DFT results

Calculations on substitution of Si by As at the coincidence interface formed by the Si-terminated (111) surface of CoSi<sub>2</sub> and the (0001) surface of Ti (0.86 nm² of interface per solute atom, supercell with 7:12 surface cells, rotation angle 10.9°, in-plane strains in Ti of -2.2% and -2.2%) with r2SCAN meta-GGA (remark: not checked against measurements; an idealized interface, with no sites tried inside the Ti; the partner has distorted; the fracture surfaces are metastable; the host has moments that may be an artifact; the interface was relaxed in a higher electronic state; the conductor would break within itself first) yield a free-surface segregation energy from a substitutional site in bulk CoSi2 (negative if bound) (solute on the Ti fracture surface) of -1.78 eV.
Calculations on Cl substituting for Co at the coincidence interface of Si-terminated CoSi2(111) with Ru(0001) (0.86 nm² of interface per solute atom, supercell with 7:13 surface cells, rotation angle 5.2°, in-plane strains in Ru of 2% and 2%) with r2SCAN meta-GGA (remark: not checked against measurements; an idealized interface, with no sites tried inside the Ru; the conductor would break within itself first) yield a free-surface segregation energy from a substitutional site in bulk CoSi<sub>2</sub> (negative if bound), solute on the CoSi<sub>2</sub> fracture surface of -4.04 eV.
With r2SCAN meta-GGA, we obtain for Ti substituting for Co at the coincidence interface of Si-terminated CoSi2(111) with β-Si3N4(0001) (A = 0.49 nm² per solute, coincidence lattice of 4:1 surface meshes, azimuthal rotation 0°, Si<sub>3</sub>N<sub>4</sub> strained by -1.2% and -1.2%) (remark: not checked against measurements; an idealized interface, with no sites tried inside the Si3N4; the fracture surfaces are metastable) a free-surface segregation energy from a substitutional site in bulk CoSi<sub>2</sub> (negative if bound), solute on the CoSi<sub>2</sub> fracture surface of -0.44 eV.